With r2SCAN+rVV10 with its own Born charges and ε∞, we obtain for a rutile (001) TiO2/HfO2 SL (1 and 1 cation planes in turn, stress-free, space group Cmm2, the ideal rutile cell's axes a ≤ b, single domain at 0 K and fixed strain) (remark: this method missed its lab check; the cell is polar, so this may be a frozen ferroelectric's response; undoped rutile TiO2 comes out much too soft) an a-axis static dielectric constant of 34.6, a static dielectric constant along b of 34.6 and a static dielectric constant along c of 28.6.

With r²SCAN, we obtain for nickel at an interstitial site (Ni(i)) in 4H-carborundum a d_min(Ni–C), q = +2 of 2.08 angstrom and a d_min(Ni–C), q = +1 of 1.94 angstrom.

With r2SCAN+rVV10, we obtain for a surface F atom (bonded to Al; 1.0 Å above the adsorbate-free surface's top heavy atom) beside intact adsorbed BF3 on amorphous Al2O3 surface at a coverage of 7.2 F atoms per nm² (coverage 0.90 per nm²) (remark: one small patch, and a learned potential made the glass; the surface is metastable, as it has a lower form; a bond of the surface opens) a F–Al bond length of 1.64 angstrom.

Calculations on one Ga atom on a free-standing pristine HfS2 monolayer with the octahedral 1T structure (at the transition state for passing through) with r2SCAN+rVV10 yield a normal distance to the central plane of the 2D layer of 0.78 angstrom, a Bader effective charge of Ga, positive for electron loss of 0.63 e, a Hirshfeld magnetic moment of Ga of 0.01 μB, a net spin moment of 1 μB, a minimum Ga–S distance of 2.18 angstrom and a minimum Ga–Hf distance of 2.52 angstrom.

Calculations on an In atom (bonded to 4 O at 2.00 to 2.10 Å) in amorphous InGaZnO_x (In/Ga/Zn molar ratio 3/1/2) (defect-free, quenched sample 5) with r2SCAN with semicore states (remark: such values missed their lab check, which had only other elements; a learned potential made the glass) yield a ¹¹⁵In quadrupolar coupling constant C_Q of 250 MHz.

With r2SCAN ΔSCF on r2SCAN+rVV10 geometries, we obtain for a surface O atom (bonded to Zn and Ga, and to Mo of the adsorbate; 0.6 Å below the adsorbate-free surface's top heavy atom) beside reacted MoO2Cl2 (split into ClMoO2 (on O) and Cl (on Ga)) on amorphous InGaZnO4 with a surface OH density of 6.9 nm⁻² (coverage 0.86 per nm²) (remark: its lab check passed, but had no case like this; one small patch, and a learned potential made the glass; the surface is metastable, as it has a lower form; other products may be lower) an O 1s BE (vs. E_vac of the adsorbate-free surface, one-point calibration to experiment) of 536.32 eV, an oxygen 1s core-electron binding energy shift (ΔCEBE) from the same level in the substrate of 1.77 eV, an O 1s core-level shift excluding final-state screening, relative to the same line of the substrate of 1.60 eV and an O 1s core-level shift from the substrate line (final-state part only) of 0.17 eV.

With PBEsol on HSE06 geometries, we obtain for a pair made of a gallium vacancy and a substitutional silicon impurity at the gallium site (V(Ga)–Si(Ga)) in GaN (gallium mononitride) (charge +1, spin 3/2, about C1 symmetry, nucleus: Ga with 4 N at 1.92 to 1.98 Å, 5.16 Å from the atom with the most spin) (remark: a state with opposed spins is lower; the ground state is unsure; the isotropic part lacks core polarization) an isotropic hyperfine parameter a(⁶⁹Ga) of -31.7 MHz and a ⁶⁹Ga anisotropic hyperfine parameter b (A∥ = a + 2b) of -0.63 MHz.

Calculations on tricarbonyl(cycloheptatriene)molybdenum adsorbed on a full inhibitor layer of acetic acid (bound by AcOH → C2H3O2* + ½ H2; 5.6 per nm²), less one molecule per cell, on bare TiN(100) surface (1.78 nm² cell) with r2SCAN+rVV10 (remark: not checked against measurements) yield a non-dissociative adsorption energy (negative if bound) of -1.16 eV.

Calculations on the reaction N-H* + Hf(NMe2)4 → N-Hf(NMe2)3* + HNMe2 (Hf(NMe2)4 = tetrakis(dimethylamido)hafnium) at a full inhibitor layer of butanoic acid (bound by nPrCOOH + NH2* → C4H7O2* + NH3; 4.3 per nm²), less one molecule per cell, on amorphous Si3N4, surface groups: 4.3 NH2/nm² + 4.3 NH/nm² (1.16 nm² cell) with HSE06-D3(BJ)//r2SCAN+rVV10 (remark: not checked against measurements; an unconfirmed saddle; its edge-sharing tetrahedra may be unusually reactive; one patch of a glass that a learned potential made; the slab has a lower form) yield a ΔE_TS (vs. separated reactants) of 1.44 eV, an activation energy from the adsorbed state of 2.18 eV and an E_TS(inhibited) − E_TS(uninhibited), each at its best site of 2.37 eV.

With HSE06 on r2SCAN+rVV10 geometries, we obtain for a free-standing (112) film of 8 cation layers cut from tetragonal (P42/nmc) HfO2 (indexed on a 3.6 × 3.6 × 5.2 Å cell, with 1 × (O replaced by 2 F) on each face per 36 Å² cell) (remark: not checked against measurements; it may have no barrier to the lower form; only metastable; the k-mesh can miss a band edge) a VBM depth below the mean vacuum level of the two faces of 9.50 eV, an E_ea averaged over the two sides of 3.47 eV and a calculated energy band gap (counting any surface states) of 6.04 eV.

Calculations on CuCl* dissociation to Cu* and Cl* on the Cu(111) surface with r2SCAN+rVV10//rev-vdW-DF2 (remark: the same calculation in rev-vdW-DF2 missed its lab check; it probably has a faster way to split) yield an energy barrier for the surface reaction from the adsorbed initial state of 0.19 eV and a transition-state energy relative to the gas-phase reactant of -2.75 eV.

Calculations on aluminum in place of an tantalum atom in amorphous TaB2 (mean over sites) with RPBE on r2SCAN geometries (remark: not checked against measurements; a learned potential made the glass) yield a substitutional formation energy referenced to bulk Al and bulk Ta of 1.60 eV.

Calculations on the reaction PH2* → PH* + H* (decomposition of an adsorbed fragment; the group's H moves to a surface Si atom that is two bonds from its site, and its P atom bonds to a surface Si atom that is two bonds from its site) at the two atoms of one dimer (Si-PH2 and Si-H) on otherwise bare Si(001)-(2×1) strained −1.5% in plane (2.29 nm² cell) with r2SCAN+rVV10 (remark: not checked against measurements; a bare dimer is flat rather than buckled in some state) yield a Δ_rE of -0.40 eV and a reaction energy for forming the product at the most favourable site found of -0.69 eV.

Calculations on V_O defect in amorphous In-Zn oxide, In/Zn = 2/1 (168-atom sample no. 3, Fermi level at the conduction band minimum, against ½O2) with HSE06 (remark: a learned potential made the glass; not checked against measurements; corrected for the glass's own relaxation; a lower path may be missing) yield a combined formation (lowest) and long-range migration energy, E_f + E_b, in the +2 charge state of 2.38 eV.

With r2SCAN+rVV10, we obtain for one Ir atom on a free-standing octahedral (1T) PtS2 monolayer missing one S atom from the upper face and a nearest S atom from the lower face (where it lands) a Bader effective charge of Ir, positive for electron loss of 0.12 e, a Hirshfeld magnetic moment of Ir of 0.85 μB, a net spin moment of 1 μB and a minimum Ir–Pt distance of 2.48 angstrom.

Calculations on the solute In on the (111) surface of Pd (palladium) [Fm-3m, cubic] (unreconstructed, with the B step (close-packed, with a triangular microfacet), on the vicinal (332) surface with terraces 12.7 Å wide, one In per 8.2 Å of step, with In as an adatom on the terrace, in an hcp hollow) with PBEsol (remark: converged only to about 0.04 eV) yield a change in work function (Φ − Φ_clean) of -0.40 eV.